First-principles data

Within HSE06 on r2SCAN+rVV10 geometries, polar orthorhombic (Pca21) Hf0.5Zr0.5O2 with uncompensated vacancies on 3.12% of the O sites ((001) film at -2% biaxial strain, one quasi-random Hf16Zr16O62 cell, uniform polarization reversal through the tetragonal structure) is found to have a calculated band gap (at the transition state) of 2.01 eV.

The band of the rock of NH2 bonded to Si (3 modes per cell) at the reacting site after the step N-H* + MoO2Cl2 → N-MoO2Cl* + HCl on (NH2 + H)/Si(100)-(2×1) with one pair on every dimer and all pairs oriented alike along the row (1.2 nm² cell) was studied in rev-vdW-DF2 (remark: the product may have lower forms), where its intensity-weighted ⟨ν̃_harm⟩ equals 831 cm-1.

Within PBEsol on rescaled r2SCAN geometries, a free-standing 3 nm thick (010) film of NiSi (space group Pnma) (18 atomic layers, with 3.5 H atoms/nm² adsorbed in an ordered layer on the top face) is found to have a Fermi-level DOS normalized per conductor atom of 0.278 states/(eV atom).

A free-standing 1.13 nm thick (11-20) film of MoP (space group P-6m2) (7 atomic layers, with 5.6 N atoms/nm² adsorbed in an ordered layer on the top face, 300 K, current along [1-100]) was studied in PBEsol on rescaled r2SCAN geometries (remark: not checked against measurements; functionals differ widely on its moments; for the clean film: very sensitive to the Fermi level), where its G_bal/G_bal,clean along the same crystal direction equals 1.34.

an orthorhombic (Pca2_1) Hf0.5Zr0.5O2(001) ferroelectric capacitor with W(110) electrodes at zero bias (8 cation planes thick, ordered alloy, bcc W strained to fit the film, abrupt single-domain model, polarization counted from cubic fluorite, with 1 O added for each outermost cation at its top interface, at the top electrode) was studied in PBEsol on r2SCAN+rVV10 geometries (remark: the same calculation in r2SCAN+rVV10 missed its lab check; includes any change in the interface's bonding), where its Δφ_Bn on switching P from pointing toward the electrode to pointing away from it equals 0.52 eV.

Within DFT-PBEsol, the band of the O-H stretch of hydrogen-bonded OH bonded to In and Zr (one mode per cell) at the reacting site after the step O-ZrCl3* + H2O → O-ZrCl2(OH)* + HCl (earlier: ZrCl4 binds at O-H and loses Cl as HCl) on a-InGaZnO4 with 6.9 surface OH sites per nm² (1.2 nm² cell) (remark: such values missed their lab check in r2SCAN+rVV10; one small patch, and a learned potential made the glass; other bonds also changed, which the equation doesn't show; the product may have lower forms) is found to have an ω_harm of 2632 cm-1.

Within PBEsol ΔSCF on r2SCAN geometries, the Sc–Sc complex (Sc(Zr)–Sc(Zr)) in m-ZrO2 (charge 0, atom: O with 1 O at 1.48 Å and 2 Sc at 2.10 to 2.26 Å, 2.1 Å from the defect) (remark: such values missed their lab check) is found to have a ΔE_B(O 1s) relative to the same site in the perfect lattice of 2.13 eV and an O 1s BE shift referenced to the mean over O sites in the pristine host of 1.90 eV.

Within HSE06 on r2SCAN geometries, an O atom (bonded to 2 In and 3 Zn; 3.11 Å from the defect) at an O vacancy with one H 4.2 Å away (charge +1; as H on metal; the missing O was bonded to 3 In and 1 Zn; the metals nearest to the vacant site are In at 2.0 Å, In at 2.3 Å, In at 2.5 Å, Zn at 2.6 Å and Zn at 2.6 Å) in amorphous In-Zn oxide (In:Zn = 1:1) (remark: such values missed their lab check; a learned potential made the glass) is found to have a ¹⁷O C_Q of 0.76 MHz.

Within harmonic transition-state theory on RPBE//rev-vdW-DF2, the dissociation of adsorbed HCHO into HCO* and H* on Rh(111) bearing 1.3 hexafluoroacetylacetonate per nm² (1.57 nm² cell, hfac: hexafluoroacetylacetonate) is found to have a log10 of the rate constant of the forward reaction in s⁻¹ at 200 °C of 13.0, a log10 of the rate constant of the forward reaction in s⁻¹ at 300 °C of 13.1, a log10 of the rate constant of the forward reaction in s⁻¹ at 400 °C of 13.1 and a base-10 logarithm of the per-site reverse rate constant in s⁻¹ at 300 °C and unit coverages of 7.6.

An O atom (bonded to 2 Ga and 1 Zn; 3.06 Å from the defect) at an O vacancy (charge 0; the missing O was bonded to 2 In and 1 Ga; nearest metals Ga at 1.5 Å, In at 1.7 Å, In at 2.2 Å, Ga at 3.3 Å and Ga at 3.5 Å) in non-crystalline In–Ga–Zn oxide with [In]:[Ga]:[Zn] = 1:1:2 was studied in LAK on r2SCAN geometries (remark: such values missed their lab check; a learned potential made the glass), where its ¹⁷O C_Q equals 4.88 MHz.

Within transition-state theory on RPBE//r2SCAN+rVV10, the reaction OH* + H* → O* + H2(g) (elimination from an adsorbed fragment; the group's H leaves with the other site's H) at two neighbouring top atoms (In-OH and In-H) on H-passivated InN(0001), except at the reaction site (H on three top atoms in four, 1.30 nm² cell) (remark: not checked against measurements; the surface rearranged as it relaxed) is found to have a log10 k (k in s⁻¹) at 400 °C of 3.7, a log10 k (k in s⁻¹) at 550 °C of 5.3 and a log10 k (k in s⁻¹) at 700 °C of 6.4.

Interstitial Mg in rhombohedral Bi2Te3 (space group R-3m) was studied in DFT-HSE06 (remark: a further charge may be stable; a lower state may be missing; this method missed its lab check), where its most positive stable charge state equals 2 e and its minimum stable charge state equals 0.00 e.

gaseous Nb(O)H(OiPr)2 (name: hydridodiisopropoxooxoniobium) was studied in ωB97X-D3(BJ), where its ∠(O–Nb–O)_max equals 113 °.

Within ωB97M-V//ωB97X-D3(BJ), the gas-phase dissociative ionization e⁻ + NiF(iPr-amd) → NiF⁺ + iPr-amd + 2 e⁻ (iPr-amd: N,N'-diisopropylacetamidinato) (remark: not checked against measurements) is found to have a thermochemical threshold at 0 K of 13.07 eV.

AlH(CH3)2 adsorbed on Al/Ni-terminated NiAl(110) precovered with 3.7 (Cp) per nm² (1.64 nm² cell) was studied in rev-vdW-DF2 (remark: the layer rearranges into a higher form than its reference, and a lower one may exist), where its total net Bader charge summed over the adsorbate atoms equals 0.15 e, its work function change upon adsorption, ΔΦ equals 0.24 eV and its wavenumber of the stiffest harmonic adsorbate mode equals 3021 cm-1.

Dissolved Ga in NbN (space group P-6m2) (rich limits set by the pure elements or spontaneous vacancies, ignoring other compounds) was studied in PBEsol on r2SCAN geometries (remark: not checked against measurements), where its Q_int (equilibrium, Nb-rich, from the most stable site) equals 7.76 eV and its Q_int (equilibrium, N-rich, from the most stable site) equals 10.42 eV.

Within r2SCAN molecular dynamics, a recoiling Si atom in Si2N2O (sinoite structure, axes c < b < a, bonded to 3 N and 1 O, 200-atom cell at 0 K, kicked about 3° off the line of one of its bonds, towards that neighbour, 3° from pointing at a bonded neighbour, 97° from the c axis, on a line that passes 0.1 Å from the O atom 1.6 Å ahead) is found to have a maximum PKA displacement at a recoil energy of 11.9 eV of 0.57 Å, a maximum PKA displacement at a recoil energy of 14.3 eV of 0.61 Å, a maximum PKA displacement at a recoil energy of 17.2 eV of 0.65 Å, a maximum PKA displacement at a recoil energy of 20.6 eV of 0.70 Å, a maximum PKA displacement at a recoil energy of 24.8 eV of 1.01 Å and a maximum PKA displacement at a recoil energy of 29.7 eV of 1.02 Å.

Within PBEsol on r2SCAN+rVV10 geometries, a substrate-free Hf0.5Zr0.5O2 film 6 cation layers thick, cut parallel to the (001) plane of the tetragonal P42/nmc crystal (indexed on a 3.6 × 3.6 × 5.2 Å cell, Hf and Zr in alternate planes, with 2 HF taken up on each face per 26 Å² cell) (remark: not checked against measurements; the bare film is only metastable; it may have no barrier to the lower form; only metastable) is found to have an energy of adsorption on the initially bare film, per HF (negative when energetically favoured) of -1.557 eV.

An O atom (bonded to 1 In and 2 Zn; to 1 In and 3 Zn without the defect; 1.50 Å from the defect) at an O vacancy holding two H (charge +2; as one H on metal and a hydroxyl; the missing O was bonded to 4 Zn; nearest metals Zn at 1.7 Å, Zn at 2.0 Å, Zn at 2.2 Å, Zn at 2.6 Å and In at 3.1 Å) in a-In-Zn-O (cation ratio In:Zn = 1:5) was studied in HSE06 on r2SCAN geometries (remark: such values missed their lab check; a learned potential made the glass; includes a lasting rearrangement of the glass), where its ¹⁷O C_Q equals 2.37 MHz.

Antisite Ga on the P sublattice (Ga(P)) in zinc-blende GaP (space group F-43m) (charge +1, spin 3/2, about Td symmetry, nucleus: P with 4 Ga at 2.35 to 2.36 Å, 7.72 Å from the atom with the most spin, mean of 12 alike) was studied in PBEsol on HSE06 geometries (remark: the ground state is unsure; the isotropic part lacks core polarization; in a test radical the isotropic part was over 25% off the all-electron value), where its A_iso(³¹P) equals 7.48 MHz and its dipolar ³¹P hyperfine coupling T (A∥ = A_iso + 2T) equals 2.19 MHz.

Within LAK on r2SCAN geometries, the 12 Zn atoms in amorphous Ga-Zn oxide (Ga:Zn = 5:1) (defect-free, quenched sample 3) (remark: such values missed their lab check; a learned potential made the glass) is found to have a mean absolute ⁶⁷Zn NQCC (C_Q) over all Zn nuclei of 20.0 MHz, a mean zinc-67 quadrupolar coupling magnitude C_Q for the 7 atoms with 4 oxygen nearest neighbours of 19.7 MHz and a mean zinc-67 quadrupolar coupling magnitude C_Q for the 4 atoms with 5 oxygen nearest neighbours of 19.7 MHz.

Within r2SCAN with semicore states, an O atom (bonded to 3 Ga and 1 Zn at 1.87 to 2.23 Å) in a-Ga-Zn-O (cation ratio Ga:Zn = 1:2) (defect-free, quenched sample 6) (remark: such values missed their lab check; a learned potential made the glass) is found to have a ¹⁷O C_Q of 3.60 MHz.

Within r2SCAN+rVV10, an orthorhombic (Pca2_1) ZrO2(001) ferroelectric capacitor with Mo(110) electrodes at zero bias (8 cation planes thick, bcc Mo strained to fit the film, abrupt single-domain model, polarization counted from cubic fluorite, with 1/2 O removed and 1/2 N added for each outermost cation at its top interface, polarized away from the top interface) (remark: not checked against measurements; includes any change in the interface's reconstruction) is found to have an energy change from the stoichiometric interface (relative to O2 and N2 at 0 K, uncorrected) of 2.22 eV per O replaced.

[Mn(C6H4O2)(OH)(H2O)2]⁻(aq) (distorted trigonal bipyramidal, sextet, ligand bound by 2 phenolic O; ligand, in any protonation state: catecholate) was studied in B3LYP-D4/C-PCM with no outer waters, where its shortest bond length from Mn to the ligand's phenolic O equals 2.092 Å, its longest bond length from Mn to the ligand's phenolic O equals 2.111 Å, its Mn–O(hydroxo) bond length equals 2.020 Å, its distance from Mn to the nearest coordinated water oxygen equals 2.275 Å and its longest Mn–O(aqua) distance equals 2.321 Å.